DFT results

crystal, symmetry, system, theory, remark, result
CaLa5, P4/mmm, "(110) surface, 7.7 Å film", DFT (PBEsol), doubtful, density of states within about 0.2 eV of the Fermi energy 1.421 states/eV per atom
Mg-Zn compound Mg₅Zn₄, I4/mmm, "(100) face, d_slab = 17.5 Å", HSEsol, -, density of states within about 0.2 eV of the Fermi energy 0.343 states/eV per atom
Ru-Ni-Al compound RuNi₄Al₅, P4/mmm, "(101) face, d_slab = 11.4 Å", DFT-LDA, -, density of states within about 0.2 eV of the Fermi energy 0.550 states/eV per atom
La2Au6Al, P-3m1, "(11-20) surface, 12.5 Å film", WC, -, density of states within about 0.2 eV of the Fermi energy 0.454 states/eV per atom
V-Mo-Mn compound V₅MoMn₄, P4/mmm, "(110) face, d_slab = 8.1 Å", r2SCAN meta-GGA, -, density of states within about 0.2 eV of the Fermi energy 0.868 states/eV per atom
AuAg2Sn, I-4m2, "(100) surface, 4.3 Å film", HSE06 hybrid DFT, doubtful, density of states within about 0.2 eV of the Fermi energy 0.289 states/eV per atom
nickel indium telluride Ni₂InTe, Pbcm, "(100) face, d_slab = 7.9 Å", DFT (PBEsol), doubtful, density of states within about 0.2 eV of the Fermi energy 0.660 states/eV per atom
ScPdP, P-62m, "(10-10) surface, 5.7 Å film", HISS, -, density of states within about 0.2 eV of the Fermi energy 0.305 states/eV per atom
BaLa2Zn3, P4/mmm, "(110) surface, 8.0 Å film", r²SCAN+SOC, -, density of states within about 0.2 eV of the Fermi energy 0.928 states/eV per atom
ordered YGa₀.₂Al₀.₈, P4/mmm, -, DFT (PBEsol), -, density of states within about 0.2 eV of the Fermi energy 0.355 states/eV per atom
magnesium iridium antimonide Mg₂Ir₃Sb, -, "(101̄0)-oriented slab, approximately 8 Å thick, indexed in the unit cell of the ordered structure", r2SCAN meta-GGA, -, density of states within about 0.2 eV of the Fermi energy 0.603 states/eV per atom
Mg-Pd-Al compound Mg₄PdAl, I422, "(100) face, d_slab = 13.4 Å", r²SCAN+rVV10, -, density of states within about 0.2 eV of the Fermi energy 0.411 states/eV per atom
V-W-Ru compound V₅W₄Ru, P4/mmm, "(101) face, d_slab = 8.9 Å", HSE12s+SOC, -, density of states within about 0.2 eV of the Fermi energy 0.535 states/eV per atom
Mn-Co-Pt-Ga compound MnCoPtGa, -, "(110)-oriented slab, approximately 8 Å thick, with Ni on the outermost Co sites", DFT (PBEsol), -, density of states within about 0.2 eV of the Fermi energy 0.445 states/eV per atom; spin polarisation of the electronic states near the Fermi level 9.84 %; maximum local spin moment 3.853 Bohr magnetons
Y-Pd-In compound Y₂Pd₂In, P4/mbm, -, HISS, doubtful, density of states within about 0.2 eV of the Fermi energy 0.325 states/eV per atom
Ag-Cu-In compound Ag₂Cu₂In, R3̄m, -, r²SCAN+D4, -, density of states within about 0.2 eV of the Fermi energy 0.273 states/eV per atom
Ni₃GeTe₂, P6₃/mmc, "two-dimensional crystal, 2-layer stack", HSE06+D3(BJ), -, density of states within about 0.2 eV of the Fermi energy 0.383 states/eV per atom
plutonium osmium silicide PuOs₂Si₂, I4/mmm, "(100) face, d_slab = 6.1 Å", DFT (PBEsol), -, density of states within about 0.2 eV of the Fermi energy 2.321 states/eV per atom; spin polarisation of the electronic states near the Fermi level 73.39 %; maximum local spin moment 5.031 Bohr magnetons
Pt5B2, C2/c, "(001) surface, 11.4 Å film", r2SCAN meta-GGA, -, density of states within about 0.2 eV of the Fermi energy 0.437 states/eV per atom
Ni-In compound Ni₂In₃, P3̄m1, "(112̄0) face, d_slab = 6.5 Å", AM05, -, density of states within about 0.2 eV of the Fermi energy 0.529 states/eV per atom
Pt-Al compound Pt₂Al, -, "(100)-oriented slab, approximately 11 Å thick, with Ir on the outermost Pt sites", DFT (PBEsol), -, density of states within about 0.2 eV of the Fermi energy 0.547 states/eV per atom
Ta-Al compound Ta₂Al, I4₁/amd, "(001) face, d_slab = 6.5 Å", HSE06 hybrid DFT, -, density of states within about 0.2 eV of the Fermi energy 0.553 states/eV per atom
TaSn₂S₂Se₄, C2/m, "two-dimensional crystal, 2-layer stack", rev-vdW-DF2, -, density of states within about 0.2 eV of the Fermi energy 0.214 states/eV per atom
HoRu2Si2, I4/mmm, "(100) surface, 4.1 Å film", r2SCAN meta-GGA, -, density of states within about 0.2 eV of the Fermi energy 1.155 states/eV per atom; spin polarisation of the electronic states near the Fermi level -27.39 %; maximum local spin moment 3.756 Bohr magnetons